Calculated properties

* Co₂NpBr₈ (C2/m): r2SCAN+U+rVV10 conduction-band effective mass 19.00 m_0
* TlBi₃O₄Br₂ (Amm2): r2SCAN hole effective mass along the a axis 1.1 m_0, mh* along b 1.7 m_0, c-axis hole mass mh,c 33 m_0
* zinc diselenite (C2/c): r2SCAN pressure coefficient of the band gap dE_g/dP 51.7 meV/GPa, calculated slope of Eg versus the natural logarithm of volume -2.36 eV, calculated direct-gap volume deformation potential aV -1.02 eV, inverse volume compressibility 45.6 GPa
* HfAg3Zn12 (P4/mmm): r2SCAN interband ε2 at 3 eV 12, interband ε2 at 5 eV 3.9
* Sr₆SbAs₂P (P2₁/c): r2SCAN+rVV10 size of the As NMR quadrupolar coupling CQ 30.9 MHz, highest NQR transition frequency for As 16.7 MHz, EFG Vzz (P) 2.56 ×10²¹ V/m², asymmetry parameter of the electric field gradient at P 0.89
* Ni₃Al₂Si (Cmmm): r2SCAN interband ε2 at 0.5 eV 21, interband ε2 at 0.75 eV 21, interband ε2 at 1 eV 16, interband ε2 at 1.25 eV 16, interband ε2 at 1.5 eV 21, interband ε2 at 2 eV 15
* Co₈Au (I4/mmm): r2SCAN mean Bader charge on cobalt atoms 0.10 e, mean Bader charge on gold atoms -0.79 e
* KNa₂IrN₂ (Pnnm): r2SCAN cohesive energy Ec including the spin-orbit interaction 3.33 eV per atom